Calculated properties

crystal & space group & system & method & result & lab value \\
\hline
tetragonal MgHfIr$_{2}$ & P4/mmm & zinc incorporated on the magnesium sublattice, substituted fraction x = 1/8 & r2SCAN+rVV10 & ΔE$_{sub}$ 0.37 eV & - \\
Sc2PdZn5 & P21/m & Hf substituting for Sc (10-fold site), 1 in 8 & PET-OMAD-S (machine-learned potential) & ΔE$_{sub}$ 0.49 eV & - \\
cubic tricopper germanide (Cu$_{3}$Ge) & Pm$\bar{3}$m & (311) surface plane, film 6.6 angstroms in thickness & PBEsol & electron work function 4.64 eV & Cu3Ge (Pmmn): work function 4.47 eV (epitaxial film on sapphire, average value, Kelvin probe force microscopy) \\
Rb2Li2PbO4 & C2/m & - & r2SCAN & calculated bandgap 2.08 eV & - \\
monoclinic Ca$_{2}$LaCu$_{4}$Ga$_{2}$ & C2/m & (110) surface plane, film 7.8 angstroms in thickness & r2SCAN & average nearest-neighbor distance 2.617 angstrom; z$_{max}$ − z$_{min}$ of the slab's atomic positions 6.861 angstrom; shortest nearest-neighbor distance 2.435 angstrom & - \\
orthorhombic TiMoAl$_{2}$ & Imm2 & (010) surface plane, film 8.4 angstroms in thickness & HSE03 & electron work function 4.28 eV & - \\
monoclinic HfZr$_{2}$MoC$_{4}$ & C2/m & (010) surface plane, film 4.8 angstroms in thickness & HSE06 & electron work function 3.62 eV & - \\
monoclinic Ag$_{2}$N$_{2}$C$_{2}$SO & Pm & - & SevenNet-l3i5+D3(BJ) (machine-learned potential) & ΔH$_{f}$ 0.01 eV/atom & - \\
ScCuIn & P63/mmc & neutral Sc interstitial, 36-atom cell & r2SCAN & maximum host-atom displacement 1.036 angstrom & - \\
eta-carbide-type Ti$_{4}$Cu$_{2}$O & - & molybdenum incorporated on the titanium sublattice (16-fold site), substituted fraction x = 1/16 & PBEsol & a-axis length 11.29 angstrom; average nearest-neighbor distance at the 2-coordinate dopant site 2.132 angstrom; atomic volume change ΔΩ/Ω$_{0}$ -0.314 % & - \\
BaSr3Au4Sn4 & C2/m & - & PBEsol & ΔH$_{f}$ -0.71 eV/atom & - \\
trigonal CsYCdBr$_{6}$ & P312 & - & HSE06 & m$_{e}$* 0.62 m0 & - \\
cubic MnFeNiGa & F$\bar{4}$3m & (110) surface plane, film 4.0 angstroms in thickness & LDA & magnetic moment per atom 1.59 μ_B/atom & - \\
Pt2Te3 & C2/m & Al substituting for Pt (next to 3 Pt and 3 Te), 1 in 12 & r2SCAN & ΔE$_{sub}$ 0.41 eV & - \\
cubic Ca$_{3}$SbBr$_{3}$ & Pm$\bar{3}$m & neutral antisite bromine on the antimony sublattice, 28 atoms per supercell & PBEsol & total spin moment per cell 0.005 Bohr magnetons; largest local magnetic moment (spin contribution) 0.000 Bohr magnetons & - \\
MoRu2Ni & P4/mmm & neutral Ni vacancy, 32-atom cell & PBEsol & electronic density of states near the Fermi level (within about 0.4 eV) 0.900 states/eV per atom & - \\